{"compound": "Fe4Al3B2", "space_group": "P4/mmm", "method": "HSEsol", "density of states within about 0.4 eV of the Fermi level [states/eV per atom]": 0.172}
{"compound": "Rh15IrPt20", "space_group": "Cm", "method": "PBEsol", "density of states within about 0.4 eV of the Fermi level [states/eV per atom]": 1.537}
{"compound": "Sc8Si3Te4Se", "space_group": "R-3m", "system": "Bi substituting for Sc (next to 3 Si and 3 Te), 1 in 16", "method": "r²SCAN+SOC", "density of states within about 0.4 eV of the Fermi level [states/eV per atom]": 0.335}
{"compound": "MoNb2Hf", "space_group": "F-43m", "system": "Ta incorporated on the Hf sublattice (TaHf), 1 of 8 replaced", "method": "PBEsol", "density of states within about 0.4 eV of the Fermi level [states/eV per atom]": 1.329}
{"compound": "AlAgCoTi", "space_group": "P4mm", "system": "neutral vacancy on the Ag sublattice (VAg), periodic cell with 32 atoms", "method": "r²SCAN", "density of states within about 0.4 eV of the Fermi level [states/eV per atom]": 0.624, "spin polarisation near the Fermi level [%]": 38.66, "net spin moment of the cell [μB]": 8.187, "largest spin moment on one atom [μB]": 1.046}
{"compound": "NbTiO4", "space_group": "Cm", "method": "r²SCAN", "remark": "doubtful: the result may have an error that comes from the set-up or the analysis", "density of states within about 0.4 eV of the Fermi level [states/eV per atom]": 0.487}
{"compound": "Cu4Sr2AsSb3", "space_group": "P-4m2", "system": "neutral vacancy on the Cu sublattice (VCu) (site 2 of 3), periodic cell with 30 atoms", "method": "vdW-DF-cx", "density of states within about 0.4 eV of the Fermi level [states/eV per atom]": 0.337}
{"compound": "B33 PtHf", "space_group": "Cmcm", "system": "neutral Pt on the Hf site (PtHf), periodic cell with 24 atoms", "method": "mBEEF", "density of states within about 0.4 eV of the Fermi level [states/eV per atom]": 0.505}
{"compound": "Zr3Cr8Al", "space_group": "P3m1", "system": "neutral Zr vacancy (next to 12 Cr and 4 Zr), 36-atom cell", "method": "mBEEF", "density of states within about 0.4 eV of the Fermi level [states/eV per atom]": 1.087}
{"compound": "PdRuSc2", "space_group": "P4/mmm", "method": "r²SCAN+SOC", "density of states within about 0.4 eV of the Fermi level [states/eV per atom]": 0.337}
{"compound": "PtSnS3Te", "space_group": "Cm", "system": "Bi incorporated on the Te sublattice (BiTe) (site 1 of 2), 1 of 4 replaced", "method": "rVV10", "density of states within about 0.4 eV of the Fermi level [states/eV per atom]": 0.325}
{"compound": "Zn7NiCa2", "space_group": "C222", "method": "r²SCAN", "remark": "doubtful", "density of states within about 0.4 eV of the Fermi level [states/eV per atom]": 0.427}
{"compound": "CrBaS3", "space_group": "P6_3/mmc", "system": "vanadium incorporated on the Cr sublattice, 1 of 6 replaced", "method": "PBEsol", "density of states within about 0.4 eV of the Fermi level [states/eV per atom]": 0.538, "spin polarisation near the Fermi level [%]": 50.61, "net spin moment of the cell [μB]": 9.382, "largest spin moment on one atom [μB]": 1.831}
{"compound": "Nb3WS8", "space_group": "Cm", "system": "neutral B interstitial, 36-atom cell", "method": "vdW-DF", "density of states within about 0.4 eV of the Fermi level [states/eV per atom]": 0.394}
{"compound": "InCu2", "space_group": "Cmcm", "method": "HSE06", "density of states within about 0.4 eV of the Fermi level [states/eV per atom]": 0.216}
{"compound": "Ta2Se3Te", "space_group": "P-6m2", "method": "LDA", "density of states within about 0.4 eV of the Fermi level [states/eV per atom]": 0.752}
{"compound": "GaLa", "space_group": "Cmcm", "method": "r²SCAN+SOC", "density of states within about 0.4 eV of the Fermi level [states/eV per atom]": 0.552}
{"compound": "Zr10Ga3Bi3", "space_group": "P-62m", "method": "r²SCAN", "density of states within about 0.4 eV of the Fermi level [states/eV per atom]": 0.585}
{"compound": "Mn2La2BaO7", "space_group": "I4/mmm", "system": "neutral Ba on the La site (BaLa), periodic cell with 24 atoms", "method": "vdW-DF-C09", "density of states within about 0.4 eV of the Fermi level [states/eV per atom]": 0.123, "spin polarisation near the Fermi level [%]": 59.62, "net spin moment of the cell [μB]": 14.96, "largest spin moment on one atom [μB]": 3.525}
{"compound": "Sc5Te3", "space_group": "P6_3/mcm", "system": "Mo incorporated on the Sc sublattice (MoSc) (5-fold site), 1 of 20 replaced", "method": "HSE06", "density of states within about 0.4 eV of the Fermi level [states/eV per atom]": 0.614}
{"compound": "Cu6YO8Cl", "space_group": "Fm-3m", "system": "Ni incorporated on the Cu sublattice (NiCu), 1 of 12 replaced", "method": "r²SCAN", "density of states within about 0.4 eV of the Fermi level [states/eV per atom]": 0.465}
{"compound": "Hf4TaNb3N8", "space_group": "Pm", "system": "W substituting for Hf (site 3 of 4), 1 in 8", "method": "r²SCAN", "density of states within about 0.4 eV of the Fermi level [states/eV per atom]": 0.252}
{"compound": "Ba2CuO3", "space_group": "Immm", "method": "LDA", "density of states within about 0.4 eV of the Fermi level [states/eV per atom]": 0.128}
{"compound": "AgCu2GaS4", "space_group": "Pmn21", "method": "PBEsol", "density of states within about 0.4 eV of the Fermi level [states/eV per atom]": 0.617}